DFT results

## Fe0.5Ni1.5MnAl in I4/mmm, No. 139, random solid solution
r2SCAN results
mean magnitude of m_s(Ni) inside atomic spheres: 0.69 μ_B
mean magnitude of m_s(Fe) inside atomic spheres: 2.00 μ_B
mean magnitude of m_s(Mn) inside atomic spheres: 3.45 μ_B
mean magnitude of m_s(Al) inside atomic spheres: 0.07 μ_B

## YV0.75Co0.25O3 in Pnma, No. 62, random solid solution
r²SCAN+U results
mean magnitude of m_s(V) inside atomic spheres: 1.28 μ_B
mean magnitude of m_s(Co) inside atomic spheres: 2.15 μ_B

## Cu3VPO8 in P-1, No. 2, random solid solution
r2SCAN results
mean magnitude of m_s(Cu) inside atomic spheres: 0.68 μ_B
mean magnitude of m_s(O) inside atomic spheres: 0.05 μ_B

## Hf0.5Np0.5N in Fm-3m, random alloy
r2SCAN results
mean magnitude of m_s(Np) inside atomic spheres: 2.79 μ_B
mean magnitude of m_s(N) inside atomic spheres: 0.06 μ_B

## Cr3Ge0.75Ir0.25 in Pm-3n, No. 223, random solid solution
r2SCAN results
mean magnitude of m_s(Cr) inside atomic spheres: 2.33 μ_B

## Gd0.333Y2.667GaO6 in Cmc2_1, No. 36, random solid solution
r2SCAN results
mean magnitude of m_s(Gd) inside atomic spheres: 6.84 μ_B

## Ni2Si0.875Ge0.125O4 in Fd-3m, No. 227, random solid solution
r²SCAN+U results
mean magnitude of m_s(Ni) inside atomic spheres: 1.70 μ_B
mean magnitude of m_s(O) inside atomic spheres: 0.07 μ_B

## Si2.625Fe0.375N4 in P6_3/m, No. 176, random solid solution
r2SCAN results
mean magnitude of m_s(Fe) inside atomic spheres: 2.82 μ_B

## Cr0.5Mn0.5Si in P2_13, No. 198, random solid solution
r2SCAN results
mean magnitude of m_s(Cr) inside atomic spheres: 1.38 μ_B
mean magnitude of m_s(Mn) inside atomic spheres: 1.96 μ_B
mean magnitude of m_s(Si) inside atomic spheres: 0.08 μ_B

## Co2Mn0.75Ta0.25Al in Fm-3m, No. 225, random solid solution
r2SCAN results
mean magnitude of m_s(Co) inside atomic spheres: 0.85 μ_B
mean magnitude of m_s(Mn) inside atomic spheres: 3.06 μ_B
mean magnitude of m_s(Ta) inside atomic spheres: 0.22 μ_B
mean magnitude of m_s(Al) inside atomic spheres: 0.08 μ_B

## Ta0.222Cr0.778Si2 in P6222, random alloy
r2SCAN results
mean magnitude of m_s(Cr) inside atomic spheres: 0.22 μ_B

## Ni2.25Cu0.75Pt in Pm-3m, No. 221, random solid solution
r2SCAN results
mean magnitude of m_s(Ni) inside atomic spheres: 0.88 μ_B
mean magnitude of m_s(Pt) inside atomic spheres: 0.28 μ_B

## Ta0.722Cr0.278Si2 in P6_222, No. 180, random solid solution
r2SCAN results
mean magnitude of m_s(Cr) inside atomic spheres: 0.93 μ_B

## Zr0.75Cr0.25O2 in P2_1/c, No. 14, random solid solution
r2SCAN results
mean magnitude of m_s(Cr) inside atomic spheres: 1.75 μ_B

## Sr4Ir0.25Rh0.75O6 in R-3c, No. 167, random solid solution
r2SCAN results
mean magnitude of m_s(Rh) inside atomic spheres: 0.37 μ_B
mean magnitude of m_s(Ir) inside atomic spheres: 0.80 μ_B
mean magnitude of m_s(O) inside atomic spheres: 0.06 μ_B

## LuV0.25Cr0.75O3 in Pnma, No. 62, random solid solution
r²SCAN+U results
mean magnitude of m_s(Cr) inside atomic spheres: 2.38 μ_B
mean magnitude of m_s(V) inside atomic spheres: 1.47 μ_B